Simulation summary

a-HfO2 between two TiN(111) contacts (5.2 extra O/nm²), model's 30 Ti atoms bonded to six N in the electrode in a stack; PBEsol on r²SCAN geometries (remark: atoms' shifts narrowly missed their lab check; one small model of the interface; the stack has a lower, rebuilt form); mean initial-state Ti 2p binding energy shift relative to the electrode-interior average: 0.00 eV; lowest Ti 2p binding energy shift without final-state screening, with zero at the mean line in the electrode interior: -0.06 eV; highest initial-state Ti 2p chemical shift referenced to the mean peak position inside the electrode: 0.07 eV